Calculated properties

Formula & Case & Functional & Remark & Result \\
\hline
(benzene)(1,3-cyclohexadiene)ruthenium adsorbed on bare θ-TaN(0001), ending in Ta & coverage 1.12 per nm², intact & rev-vdW-DF2 & the same calculation in r2SCAN+rVV10 missed its lab check; partly dissociated, with a bond stretched by over 18%; the surface is metastable, as it has a lower form & E_slab+ads − E_slab − E_ads,free -5.61 eV \\
SiHCl3 adsorbed on Si-terminated Mo3Si(110) precovered with 5.9 I per nm² & 1.35 nm² cell & r2SCAN+rVV10//rev-vdW-DF2 & the same calculation in rev-vdW-DF2 missed its lab check on clean surfaces & chemisorption or physisorption energy (negative if bound) -0.33 eV \\
NiCl2 adsorbed on Ni-terminated δ-Ni2Si(100) (axes b < a < c) precovered with 11.5 H per nm² & 1.05 nm² cell & optB88-vdW//rev-vdW-DF2 & the same calculation in rev-vdW-DF2 missed its lab check on clean surfaces & chemisorption or physisorption energy (negative if bound) -2.55 eV; change in adsorption energy relative to the clean surface (positive = weaker binding) 1.23 eV \\
SiCl4 adsorbed on Si-terminated tetragonal MoSi2(112) precovered with 3.6 (Cp) per nm² & surface cell area 1.65 nm² & optB88-vdW//rev-vdW-DF2 & the same calculation in rev-vdW-DF2 missed its lab check on clean surfaces; the search may have missed a lower arrangement of the layer & chemisorption or physisorption energy (negative if bound) -0.52 eV \\
AlI3(ads) on Al3Ta(110) with Al termination and a precoverage of 17.2 Al/nm² & surface cell area 1.4 nm² & rev-vdW-DF2 & this method missed its lab check on clean surfaces & chemisorption or physisorption energy (negative if bound) -1.58 eV; change in adsorption energy relative to the clean surface (positive = weaker binding) 1.09 eV \\
Co(acac)2 adsorbed on Co/Si-terminated CoSi(100) precovered with 6.4 Cl per nm² & 1.56 nm² cell, acac: acetylacetonate & optB88-vdW//rev-vdW-DF2 & the same calculation in rev-vdW-DF2 missed its lab check on clean surfaces & chemisorption or physisorption energy (negative if bound) -1.66 eV \\
Zn(C2H5)2 on Zn/Rh(111) at an Zn precoverage of 15.9 atoms/nm² & surface cell area 1.01 nm² & RPBE//rev-vdW-DF2 & the same calculation in rev-vdW-DF2 missed its lab check on clean surfaces & chemisorption or physisorption energy (negative if bound) 0.48 eV \\
SiH3CH3 adsorbed on the Si-terminated NiSi2(111) surface pre-covered by 15.6 Ni nm⁻² & surface cell area 1.15 nm² & r2SCAN+rVV10//rev-vdW-DF2 & the same calculation in rev-vdW-DF2 missed its lab check on clean surfaces & chemisorption or physisorption energy (negative if bound) -1.97 eV \\